Relaxed structures from a DFT study of interstitial B at the 90° Shockley partial in Ge (Fd-3m)

They can include metastable forms and reference structures, such as a clean host or a free molecule. Learned potentials proposed many of the starting structures, and made any amorphous part.

The defect in the dipole's cell (BGe576, charge +2), relaxed in r2SCAN:
577
Lattice="19.6782 -19.7375 0.0104 21.9969 19.7375 -0.0297 0 0 16.0607" pbc="T T T"
Ge 20.515 -16.852 0.018
Ge 22.797 -16.021 0.015
Ge 22.698 -13.562 0.009
Ge 15.759 -13.537 0.006
Ge 18.073 -12.721 0.01
Ge 24.978 -12.702 0.005
Ge 11.017 -10.29 0.011
Ge 18.027 -10.255 0.007
Ge 24.939 -10.261 0
Ge 20.347 -9.445 0.004
Ge 20.368 -6.981 0.005
Ge 15.728 -6.152 0
Ge 22.691 -6.166 -0.001
Ge 29.549 -6.238 -0.003
Ge 8.613 -6.149 0.009
Ge 29.541 -3.808 -0.009
Ge 8.526 -3.672 0.001
Ge 15.827 -3.682 0.002
Ge 22.791 -3.702 -0.001
Ge 36.247 -3.702 0.04
Ge 3.829 -2.883 0.025
Ge 18.197 -2.871 0
Ge 18.522 -0.418 0.009
Ge 38.252 -0.411 0.007
Ge 1.137 0.418 0.044
Ge 20.859 0.422 -0.01
Ge 35.921 0.434 0.013
Ge 7.681 2.916 -0.003
Ge 21.166 2.875 0
Ge 14.365 3.024 0.016
Ge 30.749 3.498 0.04
Ge 23.519 3.696 -0.002
Ge 37.873 3.738 -0.022
Ge 16.665 3.776 0.002
Ge 30.707 6.026 0.012
Ge 16.725 6.215 0.005
Ge 23.625 6.159 -0.003
Ge 33.03 6.946 -0.014
Ge 19.03 7.019 -0.002
Ge 25.972 6.954 0.001
Ge 25.995 9.428 -0.002
Ge 12.155 9.464 -0.016
Ge 19.046 9.471 0.004
Ge 28.329 10.239 0.007
Ge 14.446 10.287 0.022
Ge 21.353 10.287 -0.005
Ge 21.312 12.748 -0.002
Ge 28.296 12.723 -0.004
Ge 16.683 13.578 0.015
Ge 23.621 13.562 -0.007
Ge 23.519 16.024 -0.005
Ge 18.852 16.862 0.007
Ge 31.818 -2.938 0.063
Ge 32.076 -0.507 0.079
Ge 3.5 -0.417 0.09
Ge 7.953 0.447 0.076
Ge 14.405 12.732 0.05
Ge 13.924 0.648 0.275
Ge 11.606 0.651 1.307
B 32.651 0.412 1.785
Ge 11.05 3.004 1.842
Ge 12.196 -6.083 1.943
Ge 12.229 -3.578 1.877
Ge 24.356 0.395 1.932
Ge 32.12 2.532 1.938
Ge 8.723 7.067 1.937
Ge 17.059 -16.831 2.024
Ge 19.356 -16.008 2.026
Ge 19.242 -13.55 2.018
Ge 26.13 -13.527 1.998
Ge 14.561 -12.744 2.018
Ge 21.544 -12.735 2.015
Ge 14.525 -10.262 2.009
Ge 21.496 -10.278 2.011
Ge 28.375 -10.247 1.98
Ge 23.797 -9.456 2.01
Ge 30.69 -9.487 2
Ge 9.846 -9.442 2.022
Ge 16.857 -9.44 2.018
Ge 30.664 -7.065 2.005
Ge 16.876 -6.965 2.021
Ge 23.808 -7.008 2.009
Ge 9.844 -6.931 2.012
Ge 19.218 -6.16 2.015
Ge 26.115 -6.213 2
Ge 26.169 -3.772 2.001
Ge 5.034 -3.696 2.037
Ge 19.318 -3.693 2.018
Ge 28.48 -3.036 2.035
Ge 21.665 -2.874 2.005
Ge 7.354 -2.831 2.045
Ge 14.671 -2.813 1.987
Ge 35.093 -2.802 2.035
Ge 28.874 -0.624 2.024
Ge 21.974 -0.42 1.986
Ge 34.655 -0.332 1.976
Ge 17.487 0.431 2.035
Ge 39.367 0.441 2
Ge 24.689 2.848 1.986
Ge 4.273 2.886 2.017
Ge 17.725 2.889 2.012
Ge 27.102 3.604 1.979
Ge 20.048 3.712 2.006
Ge 34.346 3.658 1.999
Ge 6.52 3.767 1.981
Ge 13.279 3.902 1.996
Ge 27.159 6.094 1.989
Ge 34.232 6.134 1.993
Ge 20.153 6.172 2.004
Ge 13.304 6.308 2.008
Ge 29.528 6.872 2.018
Ge 22.476 6.994 2
Ge 15.609 7.052 2.009
Ge 29.527 9.393 2.006
Ge 15.605 9.485 2.018
Ge 22.505 9.458 2.002
Ge 17.898 10.303 2.006
Ge 24.829 10.271 1.999
Ge 24.798 12.741 2.002
Ge 17.85 12.753 2.007
Ge 20.144 13.571 2.002
Ge 27.12 13.569 2.002
Ge 20.035 16.026 1.998
Ge 22.323 16.852 1.997
Ge 22.014 19.317 2.007
Ge 32.924 -6.188 2.075
Ge 32.867 -3.728 2.125
Ge 15.175 -0.381 2.084
Ge 4.675 0.433 2.095
Ge 7.087 -0.359 2.201
Ge 31.13 -0.222 2.949
Ge 11.742 -0.356 3.609
Ge 11.127 -2.765 3.911
Ge 27.678 0.32 3.941
Ge 9.897 3.854 3.864
Ge 9.879 6.278 3.921
Ge 20.521 -16.848 4.036
Ge 22.802 -16.013 4.034
Ge 22.694 -13.561 4.024
Ge 15.76 -13.548 4.026
Ge 18.074 -12.73 4.028
Ge 24.983 -12.735 4.017
Ge 11.01 -10.308 4.025
Ge 18.029 -10.266 4.022
Ge 24.933 -10.292 4.015
Ge 20.346 -9.454 4.019
Ge 27.227 -9.478 3.997
Ge 13.338 -9.428 4.008
Ge 27.213 -7.053 4.013
Ge 20.366 -6.992 4.018
Ge 13.347 -6.923 3.986
Ge 29.527 -6.329 4.023
Ge 22.682 -6.173 4.016
Ge 8.683 -6.061 4.029
Ge 15.707 -6.127 4.026
Ge 29.505 -3.926 4.049
Ge 22.775 -3.714 4.012
Ge 36.283 -3.699 4.004
Ge 15.779 -3.645 4.034
Ge 8.668 -3.538 4.025
Ge 3.799 -2.891 4.033
Ge 18.172 -2.858 4.027
Ge 25.095 -2.905 4.009
Ge 25.348 -0.451 3.981
Ge 3.475 -0.425 4.042
Ge 38.249 -0.41 3.99
Ge 1.147 0.425 4.022
Ge 20.866 0.42 4.023
Ge 35.895 0.438 3.961
Ge 28.24 2.739 4.002
Ge 14.3 2.912 3.979
Ge 21.176 2.875 4.007
Ge 35.566 2.892 4.019
Ge 7.63 3.016 4.015
Ge 30.762 3.343 3.981
Ge 16.611 3.721 4.013
Ge 23.531 3.693 3.987
Ge 37.873 3.729 4.01
Ge 30.712 5.934 4.002
Ge 16.703 6.178 4.013
Ge 23.636 6.162 3.997
Ge 33.019 6.918 4.003
Ge 19.012 6.996 4.007
Ge 25.986 6.96 3.986
Ge 12.166 7.076 4.011
Ge 26.013 9.444 3.996
Ge 12.153 9.496 4.016
Ge 19.036 9.452 4.006
Ge 14.455 10.287 4.021
Ge 21.342 10.275 4.007
Ge 28.353 10.271 3.998
Ge 14.424 12.723 4.039
Ge 21.302 12.736 4.007
Ge 28.343 12.775 4
Ge 16.697 13.582 4.006
Ge 23.609 13.552 4.005
Ge 23.498 16.013 4.002
Ge 18.882 16.866 4.004
Ge 18.494 -0.404 4.081
Ge 14.035 0.45 4.063
Ge 31.705 -2.96 4.193
Ge 8.053 0.627 4.303
Ge 31.053 -0.686 5.257
Ge 10.362 0.638 5.345
Ge 28.696 -0.71 5.897
Ge 10.931 2.98 5.871
Ge 19.35 -16.021 6.049
Ge 19.235 -13.561 6.04
Ge 26.127 -13.515 6.039
Ge 14.567 -12.731 6.031
Ge 21.537 -12.745 6.035
Ge 14.529 -10.255 6.016
Ge 21.485 -10.289 6.031
Ge 28.383 -10.264 6
Ge 9.841 -9.452 6.03
Ge 23.786 -9.474 6.023
Ge 30.686 -9.47 6.035
Ge 16.861 -9.441 6.026
Ge 30.673 -7.051 6.047
Ge 16.882 -6.972 6.023
Ge 23.786 -7.03 6.027
Ge 9.841 -6.944 6.032
Ge 19.22 -6.165 6.024
Ge 26.087 -6.242 6.022
Ge 12.187 -6.092 6.009
Ge 26.106 -3.815 6.033
Ge 5.015 -3.718 6.028
Ge 19.324 -3.702 6.023
Ge 12.214 -3.588 5.986
Ge 28.398 -3.1 6.041
Ge 21.667 -2.875 6.02
Ge 35.177 -2.906 6.035
Ge 7.316 -2.826 6.021
Ge 21.965 -0.42 6.024
Ge 34.938 -0.444 6.001
Ge 24.294 0.418 5.996
Ge 39.394 0.428 5.995
Ge 4.278 2.897 6.032
Ge 17.712 2.883 6.023
Ge 24.656 2.865 6
Ge 13.241 3.745 5.996
Ge 20.045 3.704 6.011
Ge 27.047 3.651 5.976
Ge 34.345 3.688 6.037
Ge 6.53 3.787 6.045
Ge 27.137 6.125 5.995
Ge 13.274 6.192 6.002
Ge 20.15 6.169 6.014
Ge 34.243 6.158 6.017
Ge 29.509 6.881 5.981
Ge 8.738 7.041 5.956
Ge 15.576 7.008 6.016
Ge 22.478 6.983 6.006
Ge 22.504 9.448 6.01
Ge 29.519 9.396 5.993
Ge 15.59 9.454 6.023
Ge 17.891 10.274 6.009
Ge 24.829 10.256 6.005
Ge 17.853 12.724 6.001
Ge 24.791 12.727 6.007
Ge 20.145 13.561 6.013
Ge 27.11 13.551 6.005
Ge 20.044 16.019 6.011
Ge 22.334 16.85 6.013
Ge 22.063 19.322 6.012
Ge 17.052 -16.847 6.052
Ge 32.961 -6.243 6.065
Ge 32.951 -3.811 6.125
Ge 14.626 -2.811 6.067
Ge 6.805 -0.387 6.132
Ge 4.502 0.427 6.075
Ge 17.319 0.437 6.092
Ge 32.025 2.792 6.11
Ge 14.894 -0.343 6.202
Ge 32.713 0.431 6.571
Ge 10.229 -0.39 7.624
Ge 10.847 -2.804 7.918
Ge 27.787 0.358 7.914
Ge 9.899 3.837 7.912
Ge 15.744 -13.557 8.046
Ge 22.702 -13.56 8.042
Ge 18.061 -12.733 8.046
Ge 24.982 -12.699 8.038
Ge 11.009 -10.295 8.044
Ge 18.018 -10.266 8.041
Ge 24.945 -10.256 8.033
Ge 13.344 -9.451 8.024
Ge 20.338 -9.452 8.037
Ge 27.247 -9.443 8.008
Ge 13.372 -6.963 8.001
Ge 20.357 -6.988 8.039
Ge 27.257 -7.004 8.024
Ge 15.724 -6.155 8.033
Ge 22.677 -6.17 8.034
Ge 29.568 -6.209 8.048
Ge 8.611 -6.148 8.036
Ge 36.321 -3.788 8.02
Ge 8.523 -3.672 8.03
Ge 15.824 -3.684 8.034
Ge 22.765 -3.707 8.039
Ge 18.193 -2.872 8.032
Ge 25.087 -2.889 8.033
Ge 18.517 -0.417 8.039
Ge 25.414 -0.437 7.977
Ge 38.347 -0.43 8.016
Ge 20.85 0.424 8.017
Ge 36.041 0.382 7.999
Ge 28.197 2.809 7.978
Ge 35.546 2.828 8.045
Ge 7.681 2.913 8.027
Ge 21.162 2.878 8.024
Ge 14.369 3.024 8.044
Ge 30.62 3.579 8.023
Ge 23.516 3.698 8.013
Ge 37.847 3.716 8.035
Ge 16.669 3.778 8.029
Ge 30.657 6.078 8.016
Ge 16.726 6.219 8.027
Ge 23.623 6.162 8.018
Ge 9.871 6.258 7.964
Ge 33.003 6.938 8.016
Ge 12.171 7.032 8.006
Ge 19.033 7.02 8.022
Ge 25.971 6.956 8.009
Ge 25.992 9.429 8.016
Ge 12.161 9.451 8.012
Ge 19.046 9.473 8.024
Ge 28.329 10.23 8.008
Ge 14.456 10.262 8.035
Ge 21.355 10.282 8.021
Ge 21.312 12.741 8.022
Ge 28.295 12.717 8.011
Ge 16.717 13.516 8.016
Ge 23.621 13.556 8.02
Ge 23.517 16.019 8.022
Ge 18.895 16.84 8.023
Ge 20.525 -16.853 8.056
Ge 22.805 -16.019 8.05
Ge 29.599 -3.766 8.061
Ge 3.828 -2.888 8.055
Ge 3.507 -0.421 8.126
Ge 1.15 0.416 8.086
Ge 7.95 0.444 8.108
Ge 14.429 12.697 8.062
Ge 31.91 -2.971 8.166
Ge 13.932 0.646 8.304
Ge 32.524 -0.654 8.772
Ge 11.611 0.649 9.335
Ge 34.803 -0.633 9.839
Ge 12.229 -3.574 9.906
Ge 11.053 3.001 9.872
Ge 19.241 -13.555 10.049
Ge 26.129 -13.533 10.029
Ge 14.511 -12.79 10.048
Ge 21.543 -12.733 10.045
Ge 14.501 -10.293 10.04
Ge 21.498 -10.275 10.041
Ge 28.375 -10.26 10.01
Ge 16.838 -9.46 10.049
Ge 30.689 -9.511 10.027
Ge 9.84 -9.432 10.049
Ge 23.801 -9.445 10.04
Ge 30.676 -7.096 10.032
Ge 23.817 -6.993 10.038
Ge 9.842 -6.924 10.04
Ge 19.205 -6.168 10.047
Ge 26.125 -6.181 10.028
Ge 12.194 -6.079 9.973
Ge 26.206 -3.729 10.029
Ge 21.647 -2.873 10.043
Ge 14.672 -2.809 10.019
Ge 28.732 -0.467 9.97
Ge 21.934 -0.416 10.033
Ge 24.291 0.413 9.992
Ge 39.374 0.423 10.044
Ge 17.73 2.895 10.044
Ge 24.655 2.862 10.021
Ge 34.182 3.533 10.025
Ge 27.049 3.648 10.012
Ge 20.055 3.716 10.04
Ge 6.521 3.762 10.013
Ge 13.282 3.898 10.025
Ge 27.135 6.128 10.02
Ge 34.166 6.057 10.019
Ge 20.154 6.178 10.036
Ge 13.307 6.303 10.037
Ge 29.493 6.93 10.036
Ge 15.613 7.047 10.038
Ge 22.481 6.991 10.032
Ge 8.722 7.057 9.967
Ge 29.511 9.428 10.027
Ge 15.61 9.477 10.047
Ge 22.504 9.456 10.034
Ge 17.905 10.29 10.038
Ge 24.832 10.264 10.03
Ge 17.86 12.734 10.042
Ge 24.795 12.735 10.033
Ge 20.151 13.558 10.035
Ge 27.121 13.557 10.029
Ge 20.045 16.01 10.033
Ge 22.329 16.844 10.032
Ge 17.064 -16.848 10.058
Ge 19.358 -16.013 10.059
Ge 16.864 -6.98 10.053
Ge 32.964 -6.302 10.111
Ge 32.957 -3.888 10.146
Ge 5.031 -3.706 10.068
Ge 19.305 -3.699 10.054
Ge 35.217 -3.026 10.051
Ge 28.515 -2.93 10.06
Ge 7.351 -2.834 10.076
Ge 15.182 -0.378 10.118
Ge 4.672 0.427 10.134
Ge 17.496 0.435 10.072
Ge 31.709 2.77 10.093
Ge 4.277 2.881 10.05
Ge 22.021 19.308 10.05
Ge 7.085 -0.362 10.235
Ge 31.009 0.379 10.315
Ge 11.744 -0.356 11.639
Ge 11.127 -2.763 11.941
Ge 35.781 0.363 11.92
Ge 9.898 3.848 11.894
Ge 15.737 -13.574 12.048
Ge 24.982 -12.736 12.046
Ge 18.021 -10.278 12.05
Ge 24.933 -10.292 12.042
Ge 20.341 -9.459 12.047
Ge 27.226 -9.479 12.022
Ge 13.336 -9.42 12.036
Ge 27.217 -7.054 12.03
Ge 20.365 -6.995 12.047
Ge 13.347 -6.917 12.015
Ge 29.526 -6.33 12.027
Ge 22.683 -6.168 12.042
Ge 29.546 -3.929 12.032
Ge 22.78 -3.709 12.039
Ge 25.099 -2.887 12.029
Ge 25.34 -0.43 12.018
Ge 38.188 -0.433 12.004
Ge 27.654 0.38 11.978
Ge 35.507 2.838 12.007
Ge 14.303 2.914 12.012
Ge 21.177 2.88 12.05
Ge 7.632 3.011 12.046
Ge 16.614 3.725 12.047
Ge 23.533 3.696 12.043
Ge 37.83 3.695 12.017
Ge 16.703 6.183 12.049
Ge 23.635 6.165 12.041
Ge 9.879 6.271 11.951
Ge 33.006 6.94 12.029
Ge 19.014 7 12.046
Ge 25.984 6.965 12.038
Ge 12.167 7.065 12.042
Ge 26.011 9.448 12.038
Ge 12.154 9.481 12.046
Ge 21.343 10.273 12.045
Ge 28.351 10.275 12.043
Ge 21.299 12.734 12.048
Ge 28.342 12.776 12.037
Ge 23.608 13.547 12.042
Ge 23.493 16.007 12.043
Ge 18.893 16.852 12.044
Ge 20.526 -16.853 12.065
Ge 22.805 -16.015 12.064
Ge 22.695 -13.563 12.053
Ge 18.057 -12.745 12.052
Ge 11.01 -10.292 12.051
Ge 8.682 -6.06 12.061
Ge 15.707 -6.124 12.057
Ge 36.321 -3.766 12.087
Ge 15.778 -3.642 12.067
Ge 8.667 -3.538 12.056
Ge 31.779 -3.036 12.132
Ge 3.796 -2.899 12.069
Ge 18.169 -2.855 12.062
Ge 3.469 -0.432 12.082
Ge 18.497 -0.4 12.127
Ge 1.137 0.417 12.069
Ge 20.87 0.423 12.082
Ge 14.038 0.452 12.095
Ge 28.17 2.812 12.05
Ge 30.598 3.619 12.101
Ge 30.649 6.107 12.073
Ge 19.033 9.457 12.051
Ge 14.464 10.25 12.067
Ge 14.442 12.672 12.095
Ge 16.712 13.531 12.064
Ge 8.055 0.623 12.335
Ge 31.176 -0.687 12.51
Ge 10.365 0.637 13.377
Ge 28.946 -0.672 13.748
Ge 10.932 2.98 13.903
Ge 28.38 -10.269 14.025
Ge 14.533 -10.247 14.04
Ge 23.792 -9.464 14.048
Ge 23.801 -7.015 14.049
Ge 26.106 -6.216 14.036
Ge 12.189 -6.088 14.039
Ge 26.156 -3.78 14.034
Ge 12.215 -3.585 14.017
Ge 28.457 -3.041 14.004
Ge 39.318 0.416 14.029
Ge 32.564 0.477 14.039
Ge 32.005 2.888 14.045
Ge 13.241 3.746 14.029
Ge 34.344 3.711 14.032
Ge 13.273 6.192 14.037
Ge 34.249 6.176 14.031
Ge 8.736 7.038 13.984
Ge 22.477 6.984 14.047
Ge 22.504 9.449 14.049
Ge 24.829 10.256 14.047
Ge 24.791 12.726 14.045
Ge 27.112 13.549 14.044
Ge 22.015 19.319 14.047
Ge 17.041 -16.851 14.059
Ge 19.342 -16.024 14.065
Ge 19.233 -13.562 14.063
Ge 26.126 -13.517 14.068
Ge 14.572 -12.721 14.052
Ge 21.536 -12.743 14.061
Ge 21.49 -10.284 14.058
Ge 30.682 -9.477 14.057
Ge 9.843 -9.444 14.064
Ge 16.864 -9.437 14.054
Ge 30.664 -7.061 14.056
Ge 16.886 -6.968 14.052
Ge 9.843 -6.939 14.064
Ge 32.953 -6.257 14.098
Ge 19.226 -6.161 14.053
Ge 32.909 -3.832 14.12
Ge 5.016 -3.72 14.064
Ge 19.331 -3.698 14.053
Ge 21.677 -2.872 14.051
Ge 35.135 -2.911 14.065
Ge 7.317 -2.827 14.053
Ge 14.625 -2.809 14.099
Ge 22.003 -0.42 14.077
Ge 34.877 -0.448 14.05
Ge 4.505 0.426 14.105
Ge 17.315 0.439 14.13
Ge 24.354 0.412 14.069
Ge 4.278 2.895 14.061
Ge 17.711 2.885 14.059
Ge 24.669 2.866 14.061
Ge 20.044 3.706 14.051
Ge 27.057 3.656 14.07
Ge 6.53 3.785 14.074
Ge 27.139 6.132 14.058
Ge 20.15 6.171 14.052
Ge 29.497 6.927 14.086
Ge 15.577 7.006 14.06
Ge 29.513 9.425 14.062
Ge 15.589 9.451 14.078
Ge 17.887 10.279 14.064
Ge 17.846 12.732 14.077
Ge 20.138 13.566 14.057
Ge 20.032 16.026 14.065
Ge 22.324 16.851 14.056
Ge 6.807 -0.388 14.164
Ge 14.891 -0.341 14.236
Ge 10.23 -0.391 15.655
Ge 10.848 -2.804 15.95
Ge 28.069 0.293 15.919
Ge 9.898 3.841 15.942
Ge 27.241 -9.451 16.032
Ge 13.376 -6.959 16.029
Ge 27.239 -7.016 16.045
Ge 25.124 -2.89 16.047
Ge 25.581 -0.455 16.01
Ge 28.303 2.769 16.028
Ge 35.572 2.892 16.039
Ge 9.87 6.263 15.995
Ge 12.169 7.042 16.038
Ge 13.353 -9.445 16.052
